Computed values

At the ωB97X-D3(BJ) level, the transition state of the gas-phase protolysis Pt(MeCp)(CH3)2(NH2) + NH3 → Pt(MeCp)(CH3)(NH2)2 + CH4 (singlet path) shows a breaking Pt–C bond length of 2.34 angstrom, an order of the breaking platinum-carbon bond from Mayer analysis of 0.45, a breaking H–N bond length of 1.39 angstrom, an order of the breaking hydrogen-nitrogen bond from Mayer analysis of 0.31, a length of the forming Pt–N bond of 2.08 angstrom and a MBO of the forming Pt–N bond of 0.65.
According to transition-state theory on rev-vdW-DF2//r²SCAN+rVV10, the reaction O-WF5* + HCOOH → O-WF4(O2CH)* + HF (co-reactant's ligand exchange; following O-H* + WF6 → O-WF5* + HF; the grafted W is bonded to one O of the surface) on (101)-oriented alpha-cristobalite SiO₂ with a silanol number of 4.9 OH/nm2 (all single silanols) (1.63 nm² cell) (remark: r2SCAN+rVV10 missed its lab check on barriers; a higher saddle may lie on the way; the products lie above the transition state) has a lg(r/s⁻¹) per vacant site for reaction from the gas phase at 100 °C and 1 Torr of -4.1, a lg(r/s⁻¹) per vacant site for reaction from the gas phase at 200 °C and 1 Torr of -3.2, a lg(r/s⁻¹) per vacant site for reaction from the gas phase at 300 °C and 1 Torr of -2.5, a lg(r/s⁻¹) per vacant site for reaction from the gas phase at 400 °C and 1 Torr of -2.0, a log_10 k(100 °C) for barrier crossing by the adsorbed reactant (k in s⁻¹) of -2.4 and a log_10 k(200 °C) for barrier crossing by the adsorbed reactant (k in s⁻¹) of 0.6.
At the r²SCAN-D4/SMD//B3LYP-D4 level, the wet-etch reaction in which aqueous HF₂⁻ breaks the Ge-Ge bond of germanium modeled as a Ge(OH)₂F-GeH₃ cluster (3 further explicit waters, etchant at 1 mol/L, an alternative to the lowest path found, associative path) (remark: this method missed its lab check; the vibrations don't confirm a saddle; ωB97M-V's barriers for Ge and SiGe are far above those from measured etch rates) shows a Gibbs energy of activation at 25 °C taken as the largest increase from the reactants or any preceding minimum of 125.8 kJ/mol.
At the B2GP-PLYP-D3(BJ)//ωB97X-D3(BJ) level, gaseous Se(NH2)(NHtBu) (name: amido(tert-butylamido)selenium) (remark: not checked against measurements; the ion is at best metastable) shows a first adiabatic ionization energy of 7.35 eV, an EA_adiab of -0.13 eV and an E(neutral) − E(anion) at the anion's equilibrium geometry of 1.31 eV.
According to r²SCAN + T-matrix and Boltzmann transport, Hf-site Mg (MgHf) in monoclinic hafnium oxide (charge +1, 1 unpaired electron, no free-carrier scattering, averaged over directions) (remark: this method missed its lab check on dopants that give free carriers; the defect's scattering is probably a little low; leaves out scattering by the defect's spin or reorientation; the host's anharmonic force constants fit less well than usual; rough, as a distortion around the defect is nearly unstable) has a lattice contribution to the thermal conductivity at 300 K with 1 × 10¹⁷ defects per cm³ of 13.0 W/(m·K), a phonon thermal conductivity at 300 K and a defect density of 1 × 10¹⁸ cm⁻³ of 12.9 W/(m·K), a lattice thermal conductivity at 300 K for a defect concentration of 1 × 10¹⁹ cm⁻³ of 12.1 W/(m·K), a 300 K lattice thermal conductivity at a defect density of 1E20 cm-3 of 8.62 W/(m·K) and a k_L (300 K, defect conc. 1e21 cm⁻³) of 3.87 W/(m·K).
According to r²SCAN+rVV10, the band of the twist of NH2 bonded to two Ru (2 modes per cell) at the reacting site after the step N2H4 → NH2* + NH2* (N2H4 dissociates at its N-N bond) on clean Ru(0001) surface (1.0 nm² cell) (remark: not checked against measurements; the product may have lower forms) has an out-of-plane IR intensity per cell of 0.0 km/mol.
At the transition-state theory on RPBE//r²SCAN+rVV10 level, the etch step (*Ge)(*GeH)GeF2 + HF(g) → (*GeH)GeF3 + *GeH (HF breaking the Ge-Ge back bond; once the site has reacted with 1 HF) on H-terminated Ge(110) (one H per surface Ge atom) (1.36 nm² cell) (remark: r2SCAN+rVV10 missed its lab check on barriers; a higher saddle may lie on the way) shows a log10 of the rate of passage through the TS in s⁻¹ per free site from the gas-phase reactant at 1 Torr and 25 °C of -18.1, a log10 of the rate of passage through the TS in s⁻¹ per free site from the gas-phase reactant at 1 Torr and 250 °C of -9.1, a log10 of the rate of passage through the TS in s⁻¹ per free site from the gas-phase reactant at 1 Torr and 600 °C of -4.3 and a log10 of the forward rate constant (s⁻¹) at 25 °C, starting from the adsorbed reactant of -11.1.
According to ωB97M-V//r²SCAN+rVV10, EtOH adsorbed on fluorinated α-Al2O3(0001), with 5.1 terminal F and 5.1 bridging F per nm² (coverage 0.73 per nm², intact) (remark: not checked against measurements; a bond of the surface opens) has an adsorbate binding energy E_b (more negative = stronger binding) of -1.68 eV.
According to RPBE on rescaled rev-vdW-DF2 geometries, a single F_Al defect 2.9 Å beneath the Al-terminated NiAl(100) surface (F relaxes off the site) (remark: the same calculation in rev-vdW-DF2 missed its lab check on pure metals; the clean slab may be magnetic) has a reaction energy for substituting F for Al, consuming HF(g) and yielding ½ H₂(g) and Al(s) of 2.84 eV.
According to r²SCAN+rVV10, monolayer GaSe-type AlS on a polar monolayer of α-In2Se3-type Ga2S3 (1×1 on 1×1 cells, the polar layer strained to fit, the polar layer's dipole away from GaSe-type AlS, which lies on its sixfold side) (remark: not checked against measurements) has an interlayer E_bind of 15.91 meV/Å^2, an interlayer separation measured between the facing planes of atoms of 3.210 angstrom, an electric potential of the vacuum above relative to the vacuum below of -1.575 V and an electron transfer from the polar layer to GaSe-type AlS of -1.48 ×10¹² cm⁻².
At the TASK level, an O vacancy with added H near the interface of Al-doped HfO2/SiO2 on Si(001) (0.5 Å into the amorphous SiO2 from interface 2, the first interface of SiO2 with HfO2) (remark: one site in one model; the passivant doesn't stay bonded at the defect; includes a wider rearrangement of the stack; the same calculation in HSE06 missed its lab check) shows an E_t − E_v (+1/-1), Si of 0.34 eV.
According to optB88-vdW//rev-vdW-DF2, the reaction Rh(EtCp)(chd)* → Rh(chd)* + (EtCp)* on Rh(111) precovered with 5.7 NH per nm² (1.57 nm² cell, chd: 1,3-cyclohexadiene) (remark: the same calculation in rev-vdW-DF2 missed its lab check on clean surfaces' barriers; the clean surface's value is doubtful; DFT didn't follow the whole path; it binds differently on the clean surface) has a ΔE_a,app (covered − clean), with gas-phase reference states of 1.79 eV.
At the r²SCAN on HSE06 geometries level, the C–Hf complex (CN–HfAl) in wurtzite aluminum nitride (charge -1, spin 1/2, about Cs symmetry, nucleus: Al with 4 N at 1.85 to 1.90 Å, 3.2 Å from the atom with the most spin, mean of 2 alike) shows a ²⁷Al C_Q of 2.21 MHz and a N↑ − N↓ in the atom's Voronoi cell of 0.008 electrons.
At the DFT-r2SCAN level, Br diffusing interstitially in fluorite calcium fluoride (path: the lowest for long-range travel within one plane, charge -1) (remark: a rival form or path lies close; it may have changed its form; not checked against measurements) shows a migration barrier at a hydrostatic volumetric strain of -1.5% of 0.253 eV, a migration barrier at a hydrostatic volumetric strain of +1.5% of 0.349 eV, an activation energy for migration in the most favorable orientation, (001) biaxial strain of -2% of 0.117 eV and an E_m under [110] uniaxial stress at -1% strain (most favourable orientation) of 0.296 eV.
According to DFT-r2SCAN, an H atom (neighbours Zn at 1.59 Å (which has 4 O), Zn at 2.25 Å (5 O); nearest O at 2.67 and 2.73 Å) at interstitial H (charge -1; as H on metal; nearest metals Zn at 1.6 Å, Zn at 2.2 Å, Zn at 2.7 Å, In at 2.8 Å and Zn at 3.0 Å) in In-Zn-O in the amorphous phase (In:Zn at. ratio 2:1) (remark: such values missed their lab check, which had only other elements; a learned potential made the glass; usually not the lowest form at this charge; includes a lasting rearrangement of the glass) has a ²H NMR quadrupolar coupling parameter C_Q of 0.061 MHz and an electric-field-gradient (EFG) asymmetry η of 0.05.
According to DFT-HSE06, interstitial Si (Siᵢ) in β-silicon carbide (3C polytype, charge +3, spin 1/2, about C3v symmetry, nucleus: Si with 4 C at 1.81 to 2.00 Å and 1 Si at 2.38 Å, 2.38 Å from the atom with the most spin, mean of 3 alike) (remark: the cell is far too small for this state; the isotropic part lacks core polarization) has a weakest principal silicon-29 hyperfine coupling of -0.87 MHz, a ²⁹Si hyperfine parameter A_2 (principal values ordered by magnitude) of -0.99 MHz and a ²⁹Si HF tensor principal value A_ii (largest in magnitude) of -2.18 MHz.
At the LAK on r²SCAN geometries level, a hydroxyl's O at interstitial H (charge -1; with two electrons trapped on metals) in In-Ga-O in the amorphous phase (In:Ga at. ratio 1:1) (remark: such values missed their lab check; a learned potential made the glass; some sites may ionize in a larger cell; some sites aren't minima in HSE06; most sites include a lasting rearrangement of the glass; most sites are probably less stable than at charge +1) shows a mean magnitude of the nuclear quadrupole coupling constant C_Q of ¹⁷O over the 7 sites bonded to 3 In of 5.33 MHz and a mean magnitude of the ¹⁷O quadrupolar coupling constant C_Q over the 7 sites coordinated by 1 In and 1 Ga of 6.30 MHz.
According to CCSD(T)//ωB97X-D3(BJ), the gas-phase ligand exchange SiBr(CH3)3 + Al(CH3)3 → Si(CH3)4 + Al(CH3)2Br (remark: not checked against measurements) has a 298 K reaction enthalpy of -64.3 kJ/mol.
At the LAK on r²SCAN geometries level, SnO₂ (space group P42/mnm) with 2.08% of the Sn atoms replaced by Pb (5.7×10²⁰ cm⁻³) (periodic array of neutral dopants, at the undoped r2SCAN lattice, no spin-orbit coupling) (remark: not checked against measurements) shows an energy shift of the top of the valence band on doping, with the cores of the host atoms lined up of -0.007 eV, an unfolded weight at the valence band edge E_v of 100 %, a Pb contribution to the valence band maximum of 0.0 %, a host-core-aligned shift of the conduction band minimum (CBM) with doping of -0.082 eV, a band-unfolding weight of the CBM state of 97 % and a projection of the CBM state onto Pb of 5.0 %.
At the r²SCAN+rVV10 level, the reaction O-H* + ZrCl4 → O-ZrCl3* + HCl (first ligand exchange) on hydroxylated anatase TiO2(001), with 4.7 terminal OH per nm² (1.28 nm² cell) shows a transition-state Bader charge of the reacting H atom of 0.57 e, a transition-state Bader charge of the reacting Zr atom of 2.48 e and a transition-state Bader charge of the reacting Cl atom of -0.64 e.
At the HSE06 ΔSCF level, a Si atom (bonded to 3 Si at 2.35 to 2.41 Å; 2.1 Å from the defect's centre; 5.1 Å into the Si from the interface) at a Si vacancy (charge -1; spin moment 1 μB; 3.8 Å into the Si from the interface) in a stack of Si₃N₄/Si(001) (remark: atoms' shifts narrowly missed their lab check; one small model of the interface; the mean of any spin-split line; atoms move off their sites; the frozen core made Si's shifts 12% too large in test molecules) shows a Si 2p XPS chemical shift from the mean binding energy inside the defect-free silicon of -0.94 eV.
At the PBEsol on HSE06 geometries level, the Si–Te complex (SiGa–TeP) in zinc-blende gallium phosphide in F4̄3m, No. 216 (charge +1, spin 1/2, about C3v symmetry, nucleus: P with 4 Ga at 2.36 to 2.37 Å, 5.88 Å from the atom with the most spin, mean of 6 alike) (remark: this charge is never the stable one) shows a N↑ − N↓ in the atom's Voronoi cell of 0.006 electrons.
At the optB88-vdW//rev-vdW-DF2 level, the reaction SiHCl₃* → SiHCl₂* + Cl* on Ru/Si-terminated CsCl-type RuSi(110) precovered with 7.2 Cl per nm² (0.97 nm² cell) (remark: the same calculation in rev-vdW-DF2 missed its lab check on clean surfaces' barriers; the surface itself rearranges; the layer rearranges into a higher form than its reference, and a lower one may exist; DFT didn't follow the whole path) shows an intrinsic activation energy of the surface step, from the adsorbed reactant of 1.70 eV and a transition-state energy relative to the gas-phase reactant of 1.18 eV.
At the DFT-PBEsol level, nitrogen diffusion along the Σ5 (210)[001] symmetric tilt grain boundary in fcc iridium (remark: the same calculation in r2SCAN missed its lab check) shows an interstitial N migration energy along [001] of 0.60 eV and an interstitial N migration energy along [12̄0] of 1.11 eV.
According to PBEsol on r²SCAN geometries, an Au atom dissolved interstitially in amorphous Si₃N₄ (charge +1, mean over cells) (remark: not checked against measurements; a learned potential made the glass; the guest binds to a flaw of the glass in some cells; a lower path may be missing) has an energy barrier to migrate 10 Å from the most stable site of 3.51 eV.
At the optB88-vdW//rev-vdW-DF2 level, the reaction Zr(CH3)2Cp2* + H* → Zr(CH3)2(Cp)* + CpH* on Si-terminated ZrSi2(021) (axes c < a < b) (remark: the same calculation in rev-vdW-DF2 missed its lab check; the saddle is only one stage's, and another may be higher; a much lower path may exist; DFT didn't follow the whole path) shows an activation energy E_a (reference: reactants adsorbed separately) of 2.53 eV.
According to B3LYP-D4/C-PCM, the oxidative attack of Br₂ on the In–Sb bond of the InCl₂(H₂O)–SbH₂ cluster model of InSb in water (3 further explicit waters, etchant at 1 mol/L, multistep oxidation) (remark: this method missed its lab check; rough, as its top isn't a saddle; the metal has fewer neighbors than in many solids, so may react far more easily than its film; the metal may hold too few waters; ωB97M-V's barriers on metals are below measured ones) has a Gibbs free energy rise ΔG (25 °C, between the two barrier-defining points of ωB97M-V) of 17.8 kJ/mol.
At the LAK on r²SCAN geometries level, InGaZnO4 (R3m) with V on 11.1% of the Zn sites (1.4×10²¹ cm⁻³) (crystal with Ga and Zn in separate layers, periodic array of neutral dopants, at the undoped r2SCAN lattice, no spin-orbit coupling) (remark: not checked against measurements) shows a computed band centre of the majority-spin V d impurity band in the band gap above the VBM of 1.93 eV, a computed bottom of the majority-spin V d level in the gap, above the valence band edge of 1.92 eV, a computed top of the majority-spin-channel V d defect band in the gap, referenced to the VBM of 1.94 eV, an occupation of the majority-spin V d level in the band gap of 100 % and a V weight of the majority-spin V d level in the band gap of 83 %.
At the r²SCAN+rVV10 on rescaled r²SCAN geometries level, P trapped at a vacancy of C in TiC in Fm-3m (P next to 6 Ti, including the vacancy's formation, P taken from P2 gas, removed C referred to the pure element) (remark: not checked against measurements) shows a solution energy without ZPE correction of -0.05 eV and a ZPE-corrected solution energy (ZPE from r2SCAN) of 0.01 eV.
At the HSE06//r²SCAN+rVV10 level, the removal of one surface atom as SiCl2(g) on Si(111) slab with Cl surface coverage of 1.3 atoms per square nanometre, built from the bare (2×2) surface with adatoms and rest atoms (1.53 nm² cell) (remark: not checked against measurements; an upper bound) shows an energy cost of removal at the easiest site found, with any ligands abstracted from the surface of 3.94 eV.
According to binary-encounter-Bethe (BEB) theory on G0W0 levels//ωB97X-D3(BJ), gaseous PMe2(NEtMe) (name: (ethylmethylamino)dimethylphosphine) (remark: not checked against measurements) has an electron energy at the ionization cross section maximum of 70 eV.
At the RPBE-D3(0) on r²SCAN+rVV10 geometries level, one HF molecule on free-standing graphene with a 16-atom hole (four rings, fused as in pyrene) whose 10 rim atoms are replaced by O (remark: r2SCAN+rVV10 missed its lab check on the few such cases measured) shows an E(physisorbed system) − E(clean surface) − E(free adsorbate) of -0.191 eV.